1. gas-phase dissociative electron attachment e⁻ + Nb(NtBu)(OH)3 → Nb(NtBu)(OH)2⁻ + OH: ωB97M-V//ωB97X-D3(BJ) (remark: not checked against measurements) 0 K thermochemical threshold energy 4.23 eV
2. gas-phase dissociative ionization e⁻ + ZnEt(iPr) → Zn(iPr) + C2H5⁺ + 2 e⁻: ωB97M-V//ωB97X-D3(BJ) (remark: not checked against measurements) 0 K thermochemical threshold energy 10.73 eV
3. the gas-phase dissociative ionization e⁻ + GaCl3(SMe2) → GaCl2(SMe2)⁺ + Cl + 2 e⁻: r2SCAN-D4//ωB97X-D3(BJ) (remark: not checked against measurements) 0 K thermochemical threshold energy 10.88 eV
4. ion-pair production in the gas phase (e + La(SiH₃)Cl₂ → LaCl₂⁺ + SiH₃⁻ + e): r2SCAN-D4//ωB97X-D3(BJ) (remark: not checked against measurements) 0 K thermochemical threshold energy 6.85 eV
5. gas-phase dissociative electron attachment e⁻ + Ru(acac)(CO) → Ru(acac)⁻ + CO, acac: acetylacetonato: r2SCAN-D4//ωB97X-D3(BJ) (remark: not checked against measurements) 0 K thermochemical threshold energy 2.10 eV
6. gas-phase dissociative ionization e⁻ + PH(OMe) → PH⁺ + OCH3 + 2 e⁻: PBE0-D3(BJ)//ωB97X-D3(BJ) (remark: not checked against measurements) 0 K thermochemical threshold energy 13.45 eV
7. the gas-phase ion-pair formation e⁻ + BH2(OiPr) → BH2⁻ + OiPr⁺ (rearranged) + e⁻: r2SCAN-D4//ωB97X-D3(BJ) (remark: not checked against measurements; a ground state's spin is unsure) 0 K thermochemical threshold energy 10.95 eV
8. gas-phase dissociative electron attachment e⁻ + WF5(NHMe) → WF4(NHMe) + F⁻: r2SCAN-D4//ωB97X-D3(BJ) (remark: not checked against measurements) 0 K thermochemical threshold energy 1.49 eV
9. gas-phase dissociative ionization e⁻ + HfCp → Hf + Cp⁺ + 2 e⁻: r2SCAN-D4//ωB97X-D3(BJ) (remark: not checked against measurements; an atom's spin-orbit lowering may be too small) 0 K thermochemical threshold energy 12.45 eV
10. gas-phase ion-pair formation e⁻ + ZrCl3(NEt2) → ZrCl2(NEt2)⁺ (rearranged) + Cl⁻ + e⁻: PBE0-D3(BJ)//ωB97X-D3(BJ) (remark: not checked against measurements) 0 K thermochemical threshold energy 7.91 eV
11. ion-pair production in the gas phase (e + AlF(OH)₂ → AlF(OH)⁺ + OH⁻ + e): r2SCAN-D4//ωB97X-D3(BJ) (remark: not checked against measurements) 0 K thermochemical threshold energy 11.73 eV
12. the gas-phase ion-pair formation e⁻ + IrCp(C4H6) → Ir(C4H6)⁺ + Cp⁻ + e⁻, ligand: butadiene: PBE0-D3(BJ)//ωB97X-D3(BJ) (remark: not checked against measurements) 0 K thermochemical threshold energy 9.98 eV
13. gas-phase dissociative electron attachment e⁻ + TiCl3(NEt2) → TiCl2(NEt2)⁻ + Cl: PBE0-D3(BJ)//ωB97X-D3(BJ) (remark: not checked against measurements) 0 K thermochemical threshold energy 2.88 eV
14. the gas-phase dissociative electron attachment e⁻ + AlF3(thf) → AlF3⁻ + THF, thf: tetrahydrofuran: ωB97M-V//ωB97X-D3(BJ) (remark: not checked against measurements) 0 K thermochemical threshold energy 0.83 eV
15. gas-phase dissociative ionization e⁻ + Ti(OMe) → Ti⁺ + OCH3 + 2 e⁻: CCSD(T)//ωB97X-D3(BJ) (remark: not checked against measurements; a ground state's spin is unsure) 0 K thermochemical threshold energy 10.97 eV
16. gas-phase EI fragmentation pathway C₂F₃Br + e⁻ → CFBrCF + F⁺ + 2e⁻, parent molecule: bromotrifluoroethylene: CCSD(T)//ωB97X-D3(BJ) 0 K thermochemical threshold energy 22.70 eV
17. IrH⁺ formation from gas-phase IrHF (e⁻ + IrHF → IrH⁺ + F + 2e⁻): PBE0-D3(BJ)//ωB97X-D3(BJ) (remark: not checked against measurements; a ground state's spin is unsure) 0 K thermochemical threshold energy 12.65 eV
18. gas-phase dissociative ionization e⁻ + GeMe3(NH2) → GeMe2(NH2) + CH3⁺ + 2 e⁻: ωB97M-V//ωB97X-D3(BJ) (remark: not checked against measurements) 0 K thermochemical threshold energy 13.06 eV
19. gas-phase ion-pair formation e⁻ + ZrCl(OMe)2 → ZrCl(OMe)⁺ + OCH3⁻ + e⁻: B2GP-PLYP-D3(BJ)//ωB97X-D3(BJ) (remark: not checked against measurements) 0 K thermochemical threshold energy 10.22 eV
20. ZrOI⁺ formation from gas-phase ZrOI₂ (e⁻ + ZrOI₂ → ZrOI⁺ + I + 2e⁻): B2GP-PLYP-D3(BJ)//ωB97X-D3(BJ) (remark: not checked against measurements; includes a large, rough spin-orbit shift) 0 K thermochemical threshold energy 10.76 eV
21. the gas-phase ion-pair formation e⁻ + VO(NH2)2 → V(NH2)2⁺ + O⁻ + e⁻: B2GP-PLYP-D3(BJ)//ωB97X-D3(BJ) (remark: not checked against measurements) 0 K thermochemical threshold energy 12.50 eV
22. reaction Si(SiH₃)₂(g) + e⁻ → Si(SiH₃)⁺(g) + SiH₃(g) + 2e⁻: CCSD(T)//ωB97X-D3(BJ) (remark: not checked against measurements) 0 K thermochemical threshold energy 10.31 eV
23. gas-phase dissociative electron attachment e⁻ + AlMe(CF3) → AlMe + CF3⁻: PBE0-D3(BJ)//ωB97X-D3(BJ) (remark: not checked against measurements) 0 K thermochemical threshold energy 0.37 eV
24. gas-phase ion-pair formation e⁻ + Al(allyl)2 → Al(allyl)⁺ (rearranged) + allyl⁻ + e⁻: r2SCAN-D4//ωB97X-D3(BJ) (remark: not checked against measurements) 0 K thermochemical threshold energy 8.48 eV